Computed values

formula & case & method & remark & calculated doping-induced change in the separation of the host-like conduction and valence band edges [eV] \\
\hline
P-4m2 InAlP2 doped with 1.4×10²¹ cm⁻³ Be (12.5% of the Al sites) & ordered alloy, periodic array of neutral dopants, at the undoped r2SCAN lattice, no spin-orbit coupling & r²SCAN & the same calculation in HSE06 missed its lab check & -0.007 \\
BAs (space group F-43m) doped with Mg to 2.3×10²¹ cm⁻³ (6.25% substitution of B) & periodic array of neutral dopants, at the undoped r2SCAN lattice, no spin-orbit coupling & TASK on r²SCAN geometries & the same calculation in HSE06 missed its lab check & -0.230 \\
monoclinic β-Ga2O3 (C2/m) with 4.17% of the Ga atoms replaced by V (1.6×10²¹ cm⁻³) & periodic array of neutral dopants, site beside 6 O, at the undoped r2SCAN lattice, site symmetry m, no spin-orbit coupling & LAK on r²SCAN geometries & not checked against measurements; other states lie between the host-like edges & 0.127 \\
ZnO:Mn (P6₃mc) with [Mn] = 5.9×10²⁰ cm⁻³ (1.39% of Zn sites) & periodic array of neutral dopants, at the undoped r2SCAN lattice, no spin-orbit coupling & TASK on r²SCAN geometries & not checked against measurements; other states lie between the host-like edges & 0.053 \\
2H-WS2:Cl (P63/mmc, [Cl] = 5.7×10²⁰ cm⁻³, 1.56% of S sites) & bulk layered crystal, periodic array of neutral dopants, at the undoped r2SCAN+rVV10 lattice, site symmetry m, no spin-orbit coupling & LAK on r²SCAN+rVV10 geometries & not checked against measurements; another form is close in energy, and other methods may prefer it; other states lie between the host-like edges & -0.018 \\
2H-WS2:I (P63/mmc, [I] = 7.7×10²⁰ cm⁻³, 2.08% of S sites) & bulk layered crystal, periodic array of neutral dopants, at the undoped r2SCAN+rVV10 lattice, no spin-orbit coupling & LAK on r²SCAN+rVV10 geometries & not checked against measurements; its carriers are neither clearly free nor bound & -0.078 \\
N-doped InP (F-43m, 6.1×10²⁰ cm⁻³, 3.12% of P sites substituted) & periodic array of neutral dopants, at the undoped r2SCAN+rVV10 lattice, no spin-orbit coupling & LAK on r²SCAN geometries & the same calculation in HSE06 missed its lab check & -0.454 \\
Si3Ge (P-4m2) with N on 1.04% of the Si sites (3.8×10²⁰ cm⁻³) & ordered alloy, periodic array of neutral dopants, site beside 4 Si, at the undoped r2SCAN lattice, site symmetry m, no spin-orbit coupling & TASK on r²SCAN geometries & not checked against measurements; another form is close in energy, and other methods may prefer it; other states lie between the host-like edges & 0.022 \\
Mg-doped GaSb (F-43m, 2.7×10²⁰ cm⁻³, 1.56% of Ga sites substituted) & periodic array of neutral dopants, at the undoped r2SCAN+rVV10 lattice, no spin-orbit coupling & TASK on r²SCAN geometries & the same calculation in HSE06 missed its lab check & -0.003 \\
Zn2SnO4 (P4122) with H on 3.12% of the O sites (1.5×10²¹ cm⁻³) & periodic array of neutral dopants, site beside 3 Zn and 1 Sn, at the undoped r2SCAN lattice, site symmetry 1, no spin-orbit coupling & TASK on r²SCAN geometries & the same calculation in HSE06 missed its lab check & 0.212 \\
Pmc2₁ MgZnO2 with an W-for-Mg substitution level of 3.12% (6.6×10²⁰ cm⁻³) & ordered alloy, periodic array of neutral dopants, at the undoped r2SCAN lattice, site symmetry m, no spin-orbit coupling & TASK on r²SCAN geometries & the same calculation in HSE06 missed its lab check; another form is close in energy, and other methods may prefer it & -0.018 \\
Zn2SnO4 (P4122) with 3.12% of the Zn atoms replaced by Al (7.7×10²⁰ cm⁻³) & periodic array of neutral dopants, site beside 6 O, at the undoped r2SCAN lattice, no spin-orbit coupling & LAK on r²SCAN geometries & the same calculation in HSE06 missed its lab check & -0.030 \\
Li-doped CdTe (F-43m, 9.0×10²⁰ cm⁻³, 6.25% of Cd sites substituted) & periodic array of neutral dopants, at the undoped r2SCAN+rVV10 lattice, no spin-orbit coupling & LAK on r²SCAN geometries & the same calculation in HSE06 missed its lab check & 0.127 \\
MgZnO2:In (space group Pmc2₁) with In substituting 12.5% of Zn, [In_Zn] = 2.6×10²¹ cm⁻³ & ordered alloy, periodic array of neutral dopants, at the undoped r2SCAN lattice, no spin-orbit coupling & TASK on r²SCAN geometries & the same calculation in HSE06 missed its lab check & -0.482 \\
I-doped CdTe (F-43m, 4.5×10²⁰ cm⁻³, 3.12% of Te sites substituted) & periodic array of neutral dopants, at the undoped r2SCAN+rVV10 lattice, no spin-orbit coupling & TASK on r²SCAN geometries & the same calculation in HSE06 missed its lab check & -0.010 \\
GaAlAs2:C (P-4m2, [C] = 6.8×10²⁰ cm⁻³, 3.12% of As sites) & ordered alloy, periodic array of neutral dopants, at the undoped r2SCAN lattice, no spin-orbit coupling & HSE06 on r²SCAN geometries & this method missed its lab check & -0.057 \\
Sn_Ge-doped rutile-type GeO2 (P42/mnm) at 4.17% Ge-site occupancy (1.5×10^21 cm^-3) & periodic array of neutral dopants, at the undoped r2SCAN lattice, no spin-orbit coupling & LAK on r²SCAN geometries & the same calculation in HSE06 missed its lab check & 0.105 \\
BP (space group F-43m) doped with Se to 1.3×10²¹ cm⁻³ (3.12% substitution of P) & periodic array of neutral dopants, at the undoped r2SCAN lattice, no spin-orbit coupling & HSE06 on r²SCAN geometries & this method missed its lab check & -0.039 \\